{"compound": "cubic SiP2", "system": "non-spin-polarized", "method": "r2SCAN", "density ρ [g/cm3]": 3.19, "cohesive energy Ec [eV atom⁻¹]": 3.96, "DOS(EF) [per eV per atom]": 0.12}
{"compound": "TlOBr", "space_group": "P4/nmm", "method": "r2SCAN+rVV10", "density ρ [g/cm3]": 8.18, "cohesive energy Ec [eV atom⁻¹]": 2.79, "DOS(EF) [per eV per atom]": 0.013}
{"compound": "BaAgF4", "space_group": "I4/mcm", "method": "r2SCAN", "density ρ [g/cm3]": 5.03, "energy above the lowest-energy combination of other phases [meV per atom]": -9, "cohesive energy Ec [eV atom⁻¹]": 4.17}
{"compound": "AgGaTe2", "space_group": "Pna21", "method": "r2SCAN", "density ρ [g/cm3]": 5.84, "energy above the lowest-energy combination of other phases [meV per atom]": -38, "cohesive energy Ec [eV atom⁻¹]": 2.90, "experimental value": "AgGaTe2 (I-42d): cohesive energy = 2.81 eV per atom (mass spectrometry); AgGaTe2 (chalcopyrite, I-42d): density = 6.05 g/cm³ (X-ray)"}